DFT results

PBEsol gives Ca2RhAl3 (P63/mmc) a density of states within about 0.4 eV of the Fermi energy of 0.497 states/eV per atom.

PBEsol+DMFT predicts that a (110)-cut slab of FeIr4Zn (t ≈ 8 Å, outermost Fe atoms replaced with Os) has a largest paramagnetic-state d-shell local moment at long times of 0.968 μ_B, a largest instantaneous d-electron local moment of 2.067 μ_B and a m*/m_band of 1.213.

SevenNet-l3i5 (machine-learned potential) predicts that AgCd2GaO4 (I-42m) has a c44 of 29.63 GPa, a Hill-averaged Poisson ratio of 0.402, a polycrystalline longitudinal sound velocity of 4.472 km/s, an aggregate shear-wave velocity VS of 1.812 km/s and a Debye temperature from elastic constants of 244.7 K.

HISS predicts that MoRu4Al3 (I4/mmm) has a density of states within about 0.2 eV of the Fermi energy of 0.225 states/eV per atom.

BEEF-vdW predicts that the (001) surface of Ti5MnPt6 (Immm) (17.6 Å film) has a density of states within about 0.2 eV of the Fermi energy of 1.078 states/eV per atom, a DOS spin polarization near EF of -5.04 % and a largest on-site spin moment of 3.499 μ_B.

r²SCAN predicts that a neutral vacant Zn site (Va_Zn) (8-fold site) in La3Ag5Zn6 (C2/m, #12) (28-atom supercell, elemental reference states) has a ΔEf of 1.14 eV.

r²SCAN gives Cs2LiTlCl6 (Fm-3m) a computed widest gap in the density of states around EF of 3.652 eV and a computed HOMO-LUMO gap of 2.046 eV.

PET-MAD-S 1.6 (machine-learned potential) gives HfAgZn (P-6m2, #187) a heat of formation of -0.14 eV atom⁻¹.

OFR2 predicts that a neutral vacant Y site (Va_Y) in YTaAl (P4/nmm, #129) (24-atom supercell, elemental reference states) (remark: doubtful: it includes the strain energy of another functional's geometry) has a ΔEf of 3.50 eV.

HSE06 gives the (110) surface of Sr2Zr3O8 (C2/m) (11.2 Å film) an ionisation energy of 6.55 eV.

MACE-MPA-0 (machine-learned potential) gives La6CO5 (C2/m) a lowest zone-center optical phonon frequency (negative if imaginary) of 85.52 cm-1.

PBEsol gives a (001) slab of Rh2Pt5 (C2/m, #12) (6.1 Å thin film) a WF of 5.21 eV.

HSE06 gives a neutral Pd-on-Al antisite in Pd9Al2Bi (P4/mmm) (48-atom cell, from the pure elements) (remark: doubtful: it includes the strain energy of another functional's geometry) a ΔEf of 2.73 eV.

WC predicts that V substituting for Mo (6-fold site) in WMo9Ge6 (C2) (1 in 18) (remark: doubtful: it includes the strain energy of another functional's geometry) has a substitution energy of -0.81 eV.

HSE06 gives CaLaAgTe3 (P21/m, #11) an electron band mass of 0.36 m₀.

GAM predicts that a (001) slab of CaNi4Sn6 (I-42m, #121) (4.7 Å thin film) has a density of states within about 0.2 eV of the Fermi energy of 0.677 states/eV per atom.

HSE06 gives Sb substituting for Zn in Ra2ZnTeO6 (Fm-3m) (1 in 4) (remark: doubtful: it includes the strain energy of another functional's geometry) a substitution energy of 2.10 eV.

SCAN+rVV10 gives a (110) slab of KO (Cmce, #64) (7.2 Å thin film) an electron affinity of 0.72 eV.

PBEsol predicts that substitutional In on the Sb site (In_Sb) in Hf3Ti7Ga3Sb3 (P-62m, #189) (1 of 6 replaced) has a substitution energy of 1.34 eV.

r²SCAN gives a neutral vacant Cl site (Va_Cl) (next to 6 Cs) in Cs3MnCl5 (I4/mcm, #140) (36 atoms/cell) a mean radial shift ⟨Δr⟩ of the defect's first neighbours (negative if inward) of 0.128 Å and a largest host-atom relaxation distance of 0.182 Å.

PBEsol predicts that a (110) slab of Mn2VS4 (C2/m, #12) (9.2 Å thin film) (remark: doubtful) has a surface formation energy of 0.82 J m-2.

PBEsol predicts that a (110) slab of NiCuZnAl (F-43m, #216) (6.1 Å thin film) has a surface formation energy of 1.58 J m-2.

r²SCAN-L predicts that a neutral vacant O site (Va_O) in RbH4VO2F4 (C2/c, #15) (24 atoms/cell) has a computed widest gap in the density of states around EF of 2.961 eV and a computed HOMO-LUMO gap of 0.445 eV.

HSE06 gives substitutional Cd on the vanadium site (Cd_V) in Ca3VN3 (Cmcm, #63) (1 of 4 replaced) a computed widest gap in the density of states around EF of 0.754 eV, a computed HOMO-LUMO gap of 0.754 eV, a net magnetic moment of the simulation cell (spin only) of 1 μ_B and a largest on-site spin moment of 0.437 μ_B.